Compound  Space group  Case  Method  Remark  Result
W3Se2Te4  No. 187  point defect I_{Se}, on 1 of 8 sublattice sites  HSEsol  doubtful  total magnetic moment per cell 0.500 μ_B; highest spin moment of any atom 0.181 μ_B
NaH4O2I  No. 2  point defect Se_{I}, on 1 of 6 sublattice sites  PBEsol  -  total magnetic moment per cell 1 μ_B; highest spin moment of any atom 0.414 μ_B
ordered Hf0.5Zr0.5O2  No. 109  point defect V_{Zr}^{×}, supercell of 48 atoms  r²SCAN  -  total magnetic moment per cell 4 μ_B; highest spin moment of any atom 0.787 μ_B
ordered Ga0.375Al0.625N  No. 6  point defect Mg_{Al} (site 3 of 4), on 1 of 10 sublattice sites  r²SCAN  doubtful: the moment doesn't fit the electron count, so bands are partly filled on this k-mesh  total magnetic moment per cell 0.799 μ_B; highest spin moment of any atom 0.164 μ_B
Mg2SiO4  No. 36  point defect Mn_{Mg} (6-fold site), on 1 of 12 sublattice sites  PBEsol  -  total magnetic moment per cell 5 μ_B; highest spin moment of any atom 4.073 μ_B
BiBr  No. 2  point defect Sn_{Bi} (site 1 of 4), on 1 of 16 sublattice sites  PBEsol+D3(BJ)  doubtful: it relaxed to a cell whose proportions differ from the given one's by over 8%  total magnetic moment per cell 0.994 μ_B; highest spin moment of any atom 0.282 μ_B
MnSr2S2F2  No. 115  point defect Cr_{Mn}, on 1 of 4 sublattice sites  optB88-vdW  -  total magnetic moment per cell 1 μ_B; highest spin moment of any atom 4.059 μ_B
TaLaBa2O6  No. 148  point defect Ir_{Ta}, on 1 of 4 sublattice sites  r²SCAN  -  total magnetic moment per cell 2 μ_B